r2SCAN gives the LaIrO3(010) surface (Pnma) a surface energy of 1.49 J/m².
r2SCAN predicts that Li2PbO3 (C2/m) has a bulk modulus B0 of 84 GPa.
r2SCAN+rVV10 predicts that GaSn2Bi (I-42d) (face: (0 0 1)) has an average surface energy of the equilibrium crystal shape of 0.59 J/m², an ECS flatness of 1.03, an elongation of the equilibrium crystal habit of 1, a sphericity (Wulff construction) of 0.93, a nanoparticle formation energy (size 5 nm) of 0.210 eV atom⁻¹ and an area fraction of {001} facets in the Wulff shape of 10 %.
HSE06 predicts that Sr4Al2Ge2S3 (P-3m1) has a calculated VBM–CBM gap of 0.44 eV.